{"compound": "GeO6PbSi", "space_group": "P2, monoclinic", "method": "PBE", "electron effective mass m* [mₑ]": 0.69}
{"compound": "CoMnPd3Pt3", "space_group": "Pmm2, orthorhombic", "system": "keeping the MnCoPd3Fe3 lattice", "method": "PBE", "N(E) within ~0.2 eV of EF [states/eV per atom]": 1.087, "spin polarization P close to the Fermi level [%]": -29.52, "highest spin moment of any atom [μ_B]": 3.706}
{"compound": "CrFeAs2", "space_group": "P-3m1", "system": "+1.5% biaxial strain in the (0001) plane, other dimensions held", "method": "PBE", "⟨dNN⟩ [Å]": 2.473, "d_min(As–first shell) [Å]": 2.441, "distance from arsenic to the furthest atom in its first coordination sphere [Å]": 2.572}
{"compound": "Re7Ti", "space_group": "P2/m, monoclinic", "method": "PBE", "N(E) within ~0.2 eV of EF [states/eV per atom]": 0.903}
{"compound": "MgO2Zn", "space_group": "Pm, monoclinic", "method": "PBE", "electron effective mass m* [mₑ]": 0.26}
{"compound": "LuNaS2", "space_group": "R-3m, rhombohedral", "method": "revPBE", "E_form [eV per atom]": -1.84}
{"compound": "In4SSe3", "space_group": "P-3m1, trigonal", "system": "0% unlike-species pairs, P-3m1 ordering", "method": "r2SCAN+D3(BJ)", "remark": "doubtful: it includes the strain energy of another functional's geometry", "total energy with respect to the P3m1-ordered phase [meV/atom]": -0.303}
{"compound": "S2Zr", "space_group": "P-3m1, trigonal", "method": "HSE06@PBE", "calculated energy gap [eV]": 1.62, "measured": "band gap 1.68 eV (n-type)"}
{"compound": "VSnO4", "space_group": "Pnc2", "method": "PBE", "lowest q = 0 optical phonon frequency ν_opt (minus sign if imaginary) [cm-1]": 130.8}
{"compound": "CGe3Si4", "space_group": "Amm2, orthorhombic", "system": "-1% [010] uniaxial strain", "method": "MACE-MPA-0 (machine-learned potential)", "average volume per atom [A^3/atom]": 18.5}
{"compound": "SnMoSe4", "space_group": "P3m1", "system": "at 4 GPa", "method": "rev-vdW-DF2", "lattice parameter a [Å]": 3.565, "cell parameter along the c axis [Å]": 11.70, "ρ [g/cm³]": 6.841, "⟨dNN⟩ [Å]": 2.619}
{"compound": "CdMg2O3", "space_group": "Immm, orthorhombic", "system": "(001) biaxial strain, ε = +3%", "method": "PBEsol", "hole effective mass mh* harmonically averaged over directions [mₑ]": 1.166, "total energy per atom referenced to zero strain [meV/atom]": 16.80, "average in-plane stress (tensile positive) [GPa]": 8.293}